Simulation summary

* orthorhombic TiNb2RuN2 (space group Imm2), in the unit cell of TiMo2RuN2: r2SCAN meta-GGA electron-phonon coupling constant λ 0.401, electronic mean free path ℓ at 300 K 3.884 nm